We ran DFT-HSE06 on a (11-20)-oriented NaBeP surface (space group P6<sub>3</sub>/mmc, #194) (7.3 Å thick film) and found that its IP is 5.05 eV.

When a neutral fluorine vacancy in AlSeO<sub>4</sub>F (space group P-1, #2) (28-atom cell, μ<sub>i</sub> = μ<sub>i</sub>(pure element)) is calculated with DFT-PBEsol (remark: doubtful: the cell, or its vacuum, may be too small for this result), the formation energy is 5.32 eV.

We ran rMGGAC on the (11-20) surface of 1T-PdSe2 (space group P-3m1) (5.6 Å film) and found that its density of electronic states g(E) within roughly 0.2 eV on either side of the Fermi level is 0.459 states/eV per atom.

When Ir<sub>2</sub>Co<sub>2</sub>NiAl<sub>5</sub> (space group P2/m, #10) is calculated with HISS, the theoretical electronic band gap is 0.00 eV.

When the (311) surface of Ni3In (space group Pm-3m) (4.4 Å film) is calculated with HISS (remark: doubtful: it includes the strain energy of another functional's geometry), the surface formation energy is 0.95 J/m^2.

We ran DFT (LDA) on MnGeS<sub>4</sub> (space group C2/m, #12) and found that its net spin moment is 0.47 μB per atom.

Measurements on V (bcc, Im-3m) find a mean surface energy of 2.5 J/m². We ran MEAM (force field) on the (10-11) face of V (vanadium) (space group Im-3m, #229) (10.2 Å thick film) and found that its surface formation energy is 2.61 J/m^2.

When a (111)-oriented Cs<sub>2</sub>MnBr<sub>6</sub> surface (space group Fm-3m, #225) (12.2 Å thick film) is calculated with DFT-r2SCAN, the IP is 6.25 eV.